DFT results

With DFT-r2SCAN, we obtain for rock-salt TaC an a of 4.462 Å, a ρ_calc of 14.42 g/cm³, an avg. NN distance rNN of 2.231 Å and a smallest interatomic separation of 2.231 Å. In the lab, it shows a = 4.454 Å (cubic) and a density of 14.53 g/cm³ (rock-salt (B1), X-ray diffraction). Calculations on monoclinic Ge5SiN8 (Pm) with DFT-PBEsol yield an a of 7.973 Å, a b-axis lattice constant of 3.054 Å and a cell length c of 7.989 Å. With optB88-vdW, we obtain for trigonal CdSnSb2(11-20) (P3m1) (slab thickness = 4.6 Å) an electron affinity of 4.18 eV. Calculations on a (010) film of ZrSi (about 8 Å thick) with rSCAN yield a work function of 3.62 eV.